Calculations on the (021) surface of Fr5Sr3PtBi3 (Pmn21) with r2SCAN+rVV10 (remark: may be polar) yield an E<sub>surf</sub> of 0.35 J m⁻². Calculations on the (100) surface of cubic Na3PSe4 (I-43m) with r2SCAN yield an E<sub>surf</sub> of 0.29 J m⁻². With r2SCAN, we obtain for the (0001) surface of MgVMo3N6 (P-31m) an E<sub>surf</sub> of 2.02 J m⁻². Calculations on the (2-1-12) surface of Ba3Sc4O9 (P-31c) with r2SCAN yield an E<sub>surf</sub> of 1.15 J m⁻². Calculations on a (10-11)-oriented surface of Mn<sub>7</sub>V<sub>2</sub>Nb<sub>3</sub> (R3m) with r2SCAN yield an E<sub>surf</sub> of 2.29 J m⁻². Calculations on a (11-21)-oriented surface of AsF<sub>5</sub> (P6<sub>3</sub>/mmc) with r2SCAN+rVV10 yield an E<sub>surf</sub> of 0.12 J m⁻². With r2SCAN, we obtain for the (111) surface of Nb6BeSn (Pm-3) an E<sub>surf</sub> of 1.80 J m⁻². With r2SCAN+U, we obtain for a (20-1)-oriented surface of W<sub>2</sub>Cr<sub>2</sub>NaOF<sub>11</sub> (C2) an E<sub>surf</sub> of 0.78 J m⁻². Calculations on the (2-1-13) surface of Cs7Sn7SbSe12 (R3) with r2SCAN+rVV10 (remark: perhaps lowered by a distortion) yield an E<sub>surf</sub> of 0.23 J m⁻². Calculations on a (11-20)-oriented surface of AlMn<sub>3</sub> (P6<sub>3</sub>/mmc) with r2SCAN yield an E<sub>surf</sub> of 1.75 J m⁻². With r2SCAN+rVV10, we obtain for a (100)-oriented surface of SnHgAs<sub>2</sub> (I-42d) (remark: perhaps lowered by a distortion) an E<sub>surf</sub> of 0.57 J m⁻². With r2SCAN, we obtain for the (101) surface of Er2Y2Fe2NiCuC4 (P-4m2) an E<sub>surf</sub> of 1.80 J m⁻². Calculations on a (011)-oriented surface of MoTiLaSrO<sub>6</sub> (Pmmm) with r2SCAN (remark: perhaps lowered by a distortion) yield an E<sub>surf</sub> of 1.44 J m⁻². Calculations on a (101)-oriented surface of MoFeF<sub>6</sub> (P4<sub>1</sub>22) with r2SCAN+U (remark: may be polar) yield an E<sub>surf</sub> of 0.52 J m⁻². With r2SCAN, we obtain for a (10-11)-oriented surface of HfN (P6<sub>3</sub>/mmc) an E<sub>surf</sub> of 2.18 J m⁻². Calculations on a (031)-oriented surface of Sn<sub>2</sub>Co<sub>4</sub>Ti<sub>2</sub>HfSb (Imm2) with PBEsol yield an E<sub>surf</sub> of 1.90 J m⁻². With r2SCAN, we obtain for the (210) surface of TaO2 (Fm-3m) an E<sub>surf</sub> of 0.36 J m⁻². Calculations on the (103) surface of MnFeAl (I4mm) with r2SCAN yield an E<sub>surf</sub> of 1.81 J m⁻². With r2SCAN, we obtain for a (001)-oriented surface of ScCa<sub>4</sub>AsS<sub>4</sub> (I4/mmm) an E<sub>surf</sub> of 0.49 J m⁻². Calculations on a (100)-oriented surface of Ni<sub>5</sub>Sr<sub>10</sub>O<sub>19</sub> (C2/m) with r2SCAN yield an E<sub>surf</sub> of 0.63 J m⁻². Calculations on a (221)-oriented surface of In<sub>3</sub>RhNi<sub>2</sub> (Cmmm) (no spin) with r2SCAN yield an E<sub>surf</sub> of 1.32 J m⁻². With r2SCAN+rVV10, we obtain for the (100) surface of Zn9Be2Mn2As2Te10 (P42/nmc) an E<sub>surf</sub> of 0.54 J m⁻². Calculations on a (10-14)-oriented surface of MoLaN<sub>3</sub> (R3c) with PBEsol yield an E<sub>surf</sub> of 1.35 J m⁻². With r2SCAN, we obtain for a (100)-oriented surface of Pd<sub>3</sub>NiAgSe<sub>4</sub> (P2<sub>1</sub>) (no spin) an E<sub>surf</sub> of 0.72 J m⁻². With r2SCAN, we obtain for the (021) surface of BiPO4 (Cmcm) (remark: may be polar) an E<sub>surf</sub> of 0.98 J m⁻². Experimentally, ZrO2 (monoclinic, P21/c) has a mean surface energy of 1.9 J/m² (surface enthalpy, derived from calorimetric data). Calculations on the (110) surface of ZrO2 (C2/m) with r2SCAN yield an E<sub>surf</sub> of 0.92 J m⁻². With r2SCAN+rVV10, we obtain for the (100) surface of AlSi5B23 (Cm) (remark: may be polar) an E<sub>surf</sub> of 1.99 J m⁻². Calculations on the (013) surface of Cs8CrAs14O4 (C2) (no spin) with r2SCAN+rVV10 yield an E<sub>surf</sub> of 0.22 J m⁻². Calculations on a (10-10)-oriented surface of Mn<sub>3</sub>Mo<sub>2</sub>Si (P6<sub>3</sub>/mmc) with r2SCAN+rVV10 yield an E<sub>surf</sub> of 2.72 J m⁻². Calculations on a (102)-oriented surface of Cu<sub>2</sub>BaTe<sub>2</sub> (I4/mmm) with r2SCAN+rVV10 yield an E<sub>surf</sub> of 0.44 J m⁻². With r2SCAN, we obtain for a (12-32)-oriented surface of Sn<sub>7</sub>Ni<sub>7</sub>Ta<sub>6</sub> (R3) (no spin) an E<sub>surf</sub> of 1.96 J m⁻². With r2SCAN, we obtain for a (010)-oriented surface of Al<sub>2</sub>Si<sub>2</sub>O<sub>7</sub> (P-1) an E<sub>surf</sub> of 1.15 J m⁻².